{"compound": "monoclinic Al1 As3 Ga3 Sb1", "space_group": "#6", "system": "neutral Sb on the Ga site (SbGa) (next to 4 As), 32-atom cell, chemical potentials of the pure elements", "method": "PBEsol", "remark": "doubtful", "defect formation energy [eV]": 1.80}
{"compound": "Hf2N2O", "space_group": "I4/mmm", "system": "neutral Hf vacancy, 25-atom cell, from the pure elements", "method": "MACE-MPA-0 (machine-learned potential)", "defect formation energy [eV]": 9.20}
{"compound": "trigonal Sb2 Sr1 Zn2", "space_group": "#164", "system": "neutral Sr on the Zn site (SrZn), 30-atom cell, chemical potentials of the pure elements", "method": "PBEsol", "defect formation energy [eV]": -0.22}
{"compound": "HfCo2", "space_group": "Fd-3m", "system": "neutral Hf vacancy, 24-atom cell, Hf-rich", "method": "PBE+rVV10L", "remark": "doubtful: it includes the strain energy of another functional's geometry", "defect formation energy [eV]": 2.06}
{"compound": "trigonal GeC (germanium carbide)", "space_group": "#156", "system": "neutral vacant C site (VC) (site 3 of 5), 30-atom host supercell, C-rich regime", "method": "MACE-MPA-0 (machine-learned potential)", "defect formation energy [eV]": 1.39}
{"compound": "trigonal Mo1 P3 Ta1 W1", "space_group": "#156", "system": "neutral W on the Ta site (WTa), 24-atom cell, chemical potentials of the pure elements", "method": "WC", "remark": "doubtful: it includes the strain energy of another functional's geometry", "defect formation energy [eV]": 0.98}
{"compound": "orthorhombic Nb1 W3", "space_group": "#65", "system": "neutral vacant W site (VW) (8-fold site), 36-atom host supercell, W-rich regime", "method": "PET-OMat-S (machine-learned potential)", "defect formation energy [eV]": 3.82}
{"compound": "C11b HfPd2", "system": "neutral vacant Hf site (VHf), Pd-rich chemical potentials, 27 atoms per supercell, biaxial ε∥ = +2.4% in (001)", "method": "PBEsol", "remark": "doubtful: it includes the strain energy of another functional's geometry", "defect formation energy [eV]": 2.74}